DFT results

At the HSE06+D3 level, AgPb₃F₈ (space group No. 127) shows a volume of 16.5 Å³/atom.
According to r2SCAN, Ti3W2C4N (space group P63mc) has a magnetic moment of 0.00 μB/atom.
According to HSE06, W₂TeS₃ (space group No. 194) has a calculated least direct gap of 1.79 eV and a calculated band gap with spin-orbit coupling of 1.36 eV.
According to r2SCAN, LiZn₆Mo₁₆TcO₅₆ (space group No. 1) has a volume of 17.4 Å³/atom.